Formula	Space group	Case	Method	Remark	Result
Sr3CaSn4O12	Pm	neutral O vacancy (site 2 of 8), 40-atom host supercell, chemical potentials taken from the elemental phases	SevenNet-0+D3(BJ) (machine-learned potential)	-	formation energy 4.7 eV
MgSc2Pd3	P4/mmm	neutral Pd vacancy (next to 4 Mg, 6 Pd and 4 Sc), 24-atom host supercell, chemical potentials taken from the elemental phases	PBEsol	-	formation energy 2.0 eV
Zr2InC	R-3m	Sn substituting for In, 1-in-7 replacement	HSE06	-	electronic density of states near the Fermi level (within about 0.4 eV) 0.220 states/eV per atom
La2RuSi(11-20) surface	R3m	slab thickness = 8.4 Å	HSE06	doubtful: it includes the strain energy of another functional's geometry	specific surface energy 0.9 J m-2
ScRh4(110) surface	I4/m	slab thickness = 4.3 Å	r2SCAN	-	electronic density of states near the Fermi level (within about 0.2 eV) 1.362 states/eV per atom
HfZrTa2W4C8	P-1	-	PET-OMAD-S (machine-learned potential)	-	ΔE_f -0.4 eV/atom
In5Ga3Te2Se6	P3m1	Sb substituting for Te (next to 3 In), 1-in-6 replacement	HSE06+D3(BJ)	-	calculated E_LUMO − E_HOMO 0.000 eV
CsCl-type cobalt monosilicide	Pm-3m	In substituting for Co, 1-in-16 replacement	r2SCAN	-	length of lattice vector a 2.803 Å; mean distance between the dopant and its 8 nearest neighbours 2.609 Å; change in average atomic volume 4.344 %
W2MoVS8	Imm2	-	r2SCAN+D3(BJ)	doubtful	electronic density of states near the Fermi level (within about 0.4 eV) 0.253 states/eV per atom
Cu11Sb3	Pm	neutral Cu vacancy (site 4 of 11), in the copper-rich limit, using a cell of 28 atoms	HSE06	doubtful: it includes the strain energy of another functional's geometry	formation energy 0.4 eV
Cd5HgSe6	R3	Sb substituting for Se (site 3 of 4), 1 in 12	BEEF-vdW	doubtful: it includes the strain energy of another functional's geometry	energy of substitution 2.1 eV
NbRhNi2	P4/mmm	-	r2SCAN	-	average volume per atom 13 A^3/atom
HfZrMoRh	F-43m	Fe substituting for Rh, 1-in-8 replacement	HSE06	-	electronic density of states near the Fermi level (within about 0.4 eV) 0.453 states/eV per atom; spin polarization near the Fermi level -4.16 %; total spin moment per cell 3.742 Bohr magnetons; largest single-site spin moment (m_max) 3.521 Bohr magnetons
MgIn2GeO6	R3	-	r2SCAN	-	calculated maximum gap around the Fermi energy 2.769 eV; calculated E_LUMO − E_HOMO 2.769 eV
SrSeV2O8	C2/m	-	HSE06	-	threshold energy for strong absorption (10 per micrometer) 3.193 eV; reflectance R at λ = 589 nm 16.74 %; n(589 nm) 2.385; 589 nm extinction coefficient 0.000; n(193 nm) 2.300; 193 nm extinction coefficient 1.192
Hf3PtSe8	C2/m	sheet, 1 layer	HISS	-	CBM depth below vacuum 4.5 eV